Computed values

With GGA-PBE, we obtain for Mn4H5 (No. 111) (same cell size and shape as Ti4H5) an average nearest-neighbor distance ⟨d_NN⟩ of 1.883 Å and an average distance from the Mn site to its 5 nearest neighbors of 1.885 Å. With GGA-PBE, we obtain for CdAl2GeO6 (R3) (+2.25% shear strain between [1-100] and [11-20]) an average nearest-neighbor distance ⟨d_NN⟩ of 1.916 Å, a smallest first-neighbour distance of germanium of 1.893 Å and a maximum first-shell Ge–neighbour separation r_max of 2.033 Å. Calculations on LuAlO3 (No. 160) (under biaxial strain of -3% in the (0001) plane, other dimensions fixed) with GGA-PBE yield an average nearest-neighbor distance ⟨d_NN⟩ of 1.919 Å, a smallest first-neighbour distance of oxygen of 1.841 Å and a maximum first-shell O–neighbour separation r_max of 1.896 Å. With GGA-PBE, we obtain for IrAgCu2 (P2/m) (on the lattice of NiAgCu2) an average nearest-neighbor distance ⟨d_NN⟩ of 2.635 Å and an average distance from the Ir site to its 12 nearest neighbors of 2.652 Å. With GGA-PBEsol, we obtain for cubic perovskite ScLaO3 (same cell size and shape as ScInO3) an average nearest-neighbor distance ⟨d_NN⟩ of 2.172 Å and an average distance from the La site to its 12 nearest neighbors of 2.836 Å. Calculations on Ag2PdPbO4 (No. 119) (same cell size and shape as Ag2PdSnO4) with GGA-PBEsol yield an average nearest-neighbor distance ⟨d_NN⟩ of 2.196 Å and an average distance from the Pb site to its 2 nearest neighbors of 2.325 Å. Calculations on Sc4AlBN6 (No. 156) (same cell size and shape as Ga4AlBN6) with GGA-PBEsol yield an average nearest-neighbor distance ⟨d_NN⟩ of 1.822 Å and an average distance from the Sc site to its 4 nearest neighbors of 1.951 Å. With GGA-PBEsol, we obtain for a 2D form of MgO an average nearest-neighbor distance ⟨d_NN⟩ of 1.987 Å, a thickness t measured between outermost atomic centres of 0.000 Å, an a of 2.810 Å and an average distance from the Mg site to its 4 nearest neighbors of 1.987 Å. Calculations on LaLuTa2S8 (No. 8) (same cell size and shape as LaScTa2S8) with GGA-PBE yield an average nearest-neighbor distance ⟨d_NN⟩ of 2.428 Å and an average distance from the Lu site to its 5 nearest neighbors of 2.599 Å. With PBE+D3(BJ), we obtain for TaSe2 (No. 160) (same cell size and shape as TaS2) an average nearest-neighbor distance ⟨d_NN⟩ of 2.555 Å and an average distance from the Se site to its 3 nearest neighbors of 2.556 Å. With GGA-PBEsol, we obtain for ordered Ta0.5Nb0.5Co2 (No. 166) (uniaxial [1-100] strain of -3%, laterally clamped) an average nearest-neighbor distance ⟨d_NN⟩ of 2.422 Å, a smallest first-neighbour distance of tantalum of 2.665 Å and a maximum first-shell Ta–neighbour separation r_max of 2.873 Å. With GGA-PBE, we obtain for ordered Hf0.75Zr0.25O2 (No. 115) (under biaxial strain of +3% in the (110) plane, other dimensions fixed) an average nearest-neighbor distance ⟨d_NN⟩ of 2.071 Å, a smallest first-neighbour distance of zirconium of 2.078 Å and a maximum first-shell Zr–neighbour separation r_max of 2.078 Å. With GGA-PBEsol, we obtain for CaBrCl (P2/m) (+2.4% biaxial strain in the (001) plane, other dimensions held) an average nearest-neighbor distance ⟨d_NN⟩ of 2.811 Å, a smallest first-neighbour distance of bromine of 2.897 Å and a maximum first-shell Br–neighbour separation r_max of 2.943 Å. With GGA-PBEsol, we obtain for beta-HgS (F-43m) an average nearest-neighbor distance ⟨d_NN⟩ of 2.552 Å, an a of 5.894 Å and an average distance from the S site to its 4 nearest neighbors of 2.552 Å. In the lab, it shows a = 5.85 Å (cF8). Calculations on CuSnAl2S5 (No. 156) (same cell size and shape as CuGeAl2S5) with rev-vdW-DF2 yield an average nearest-neighbor distance ⟨d_NN⟩ of 2.430 Å and an average distance from the Sn site to its 6 nearest neighbors of 2.744 Å. With GGA-PBE, we obtain for cubic Co3O4 (under biaxial strain of -4.5% in the (001) plane, other dimensions fixed) an average nearest-neighbor distance ⟨d_NN⟩ of 1.861 Å, a smallest first-neighbour distance of cobalt of 1.856 Å and a maximum first-shell Co–neighbour separation r_max of 1.892 Å.